DFT-HSE06 predicts that LaSc2IrTe6 (Cmc21, No. 36) has a formation energy of -1.21 eV/atom.

DFT-r2SCAN predicts that MgZn2-type ScRe2 has a formation energy of -0.38 eV/atom.

r2SCAN+rVV10 gives Rb2KAg3P2 (R-3m, No. 166) a formation energy of -0.36 eV/atom.

DFT-r2SCAN predicts that Nb2ON2F (P-1, No. 2) has a formation energy of -2.02 eV/atom.

DFT-r2SCAN gives Mg2Cd4Ge2Te3Se5 (P3m1, No. 156) a formation energy of -0.71 eV/atom.

r2SCAN+U gives Mn2TiO6 (P42/mnm, No. 136) a formation energy of -2.31 eV/atom.

DFT-r2SCAN gives Cu2Ta2TeSe3 (P3m1, No. 156) a formation energy of -0.48 eV/atom.

DFT-r2SCAN gives CdZn3Te4 (P-43m, No. 215) a formation energy of -0.56 eV/atom.

HSEsol predicts that BaPbHf2Se2S4 (Pmn21, No. 31) has a formation energy of -1.60 eV/atom.

DFT-r2SCAN gives LiInS2 (P3m1, No. 156) a formation energy of -1.08 eV/atom.

r2SCAN+rVV10 gives Ga3Mo4TeSe10 (P321) (no spin) a formation energy of -0.68 eV/atom.

r2SCAN+U gives Cu2TaNbO6 (C2, No. 5) a formation energy of -2.26 eV/atom.

DFT-r2SCAN predicts that Cs4SnBr6 (R-3c) has a formation energy of -1.74 eV/atom.

DFT-r2SCAN gives Bi3S4Cl (P21/m, No. 11) a formation energy of -0.55 eV/atom.

r2SCAN+rVV10 predicts that AgCuMgAlSe4 (I-4, No. 82) has a formation energy of -0.71 eV/atom.

DFT-r2SCAN gives ScSbS (P21/m, No. 11) a formation energy of -1.38 eV/atom.

DFT-HSE06 gives Ag2PdWS4 (P-42m) a formation energy of -0.38 eV/atom.

DFT-r2SCAN predicts that V2IrC (R-3m, No. 166) has a formation energy of -0.60 eV/atom.

r2SCANh predicts that Ag3TaO4 (P4122, No. 91) has a formation energy of -1.41 eV/atom.

DFT-r2SCAN predicts that Mg3Al4C4Se (R-3m) has a formation energy of -0.34 eV/atom.

DFT-r2SCAN predicts that NaCa3Bi2N4 (Pmmm) has a formation energy of -0.57 eV/atom.

DFT-r2SCAN gives Ag6Al7O12 (P-31m, No. 162) a formation energy of -2.29 eV/atom.

DFT-r2SCAN gives Zr3B4N (P-6m2, No. 187) a formation energy of -1.26 eV/atom.

DFT-r2SCAN predicts that HfTaZnGa4Ge (Pmm2, No. 25) has a formation energy of -0.28 eV/atom.

r2SCAN+rVV10 predicts that Mg5N2S2 (P-3m1, No. 164) has a formation energy of -1.18 eV/atom.

r2SCAN+rVV10 predicts that CdHfN2 (R-3m, No. 166) has a formation energy of -1.03 eV/atom.

DFT-r2SCAN gives CsPt2As3 (R-3m) a formation energy of -0.38 eV/atom.

r2SCAN+rVV10 predicts that Sr3Si4As (R-3m, No. 166) has a formation energy of -0.58 eV/atom.

DFT-r2SCAN gives YScFe4 (F-43m, No. 216) a formation energy of -0.04 eV/atom.

DFT-r2SCAN gives Gd4Sc4W3MoO24 (P1) a formation energy of -3.22 eV/atom.

DFT-r2SCAN gives Y2BeO4 (Pnma) a formation energy of -3.59 eV/atom.

r2SCAN+U predicts that HgNiO3 (P63/m, No. 176) (spin polarization neglected) has a formation energy of -0.55 eV/atom.